Crystal, Symmetry, System, experiment, Functional, Result
ZnAlSbTe, Cm, -, -, GGA-PBEsol, unit-cell edge length a 7.500 Å; cell length b 4.330 Å; length of lattice vector c 7.489 Å; theoretical density 4.950 g/cm^3; ⟨dNN⟩ 2.629 Å; average distance between Zn and its 4 nearest neighbours 2.648 Å
Rb₃K₃Pd₃SiC₅, "P31m, No. 157", pair in the middle configuration, -, HSE06, unit-cell edge length a 9.326 Å; length of lattice vector c 11.20 Å; minimum distance between the two silicon atoms 4.233 Å
TiPd₂, "I4/mmm, No. 139", "Ti-site Na, substitution level 1/9", -, r²SCAN, unit-cell edge length a 3.231 Å; length of lattice vector c 8.823 Å; average distance from the impurity site to the 14 nearest atoms 2.917 Å; relative variation of the volume per atom 0.847 %
Pt₁₀GeSi₄, "P1̄, No. 2", -, -, r²SCAN, unit-cell edge length a 4.114 Å; cell length b 5.583 Å; length of lattice vector c 10.69 Å
Sr3Al2Ge4, C2/m, -, -, r²SCAN, unit-cell edge length a 12.71 Å; cell length b 4.183 Å; length of lattice vector c 8.879 Å; theoretical density 4.561 g/cm^3; ⟨dNN⟩ 2.752 Å; conventional unit cell angle β 110.4 °
titanite-type CaGe₂O₅, "C2/c, No. 15", "Ca-site Bi, substitution level 1/4", -, r²SCAN, unit-cell edge length a 6.625 Å; cell length b 8.853 Å; length of lattice vector c 6.953 Å; average distance from the impurity site to the 7 nearest atoms 2.520 Å; relative variation of the volume per atom 2.534 %
Al6P2As3Sb, Pmm2, -, -, GGA-PBEsol, unit-cell edge length a 4.023 Å; cell length b 4.023 Å; length of lattice vector c 17.02 Å
Ca4SmB3O10, Cm, "Sr substituting for Ca (site 1 of 2), 1 in 8", -, GGA-PBEsol, unit-cell edge length a 8.104 Å; cell length b 16.04 Å; length of lattice vector c 3.560 Å; average distance from the impurity site to the 6 nearest atoms 2.472 Å; relative variation of the volume per atom 1.691 %
alpha-Cr, -, -, "a = 2.89 Å (bcc), density = 7160 kg/m³ (300 K)", r²SCAN, unit-cell edge length a 2.828 Å; theoretical density 7.632 g/cm^3; ⟨dNN⟩ 2.449 Å; shortest interatomic distance 2.449 Å
NbRhNi₄, "F4̄3m, No. 216", "Nb-site Ta, substitution level 1/4", -, r²SCAN, unit-cell edge length a 6.596 Å; average distance from the impurity site to the 16 nearest atoms 2.763 Å; relative variation of the volume per atom -0.079 %
gamma-TiAl, P4/mmm, "La substituting for Ti, 1 in 16", -, r²SCAN, unit-cell edge length a 2.851 Å; length of lattice vector c 4.089 Å; average distance from the impurity site to the 12 nearest atoms 2.981 Å; relative variation of the volume per atom 3.509 %
Sc₄HfN₅, "Immm, No. 71", -, -, r²SCAN, unit-cell edge length a 3.183 Å; cell length b 4.492 Å; length of lattice vector c 15.93 Å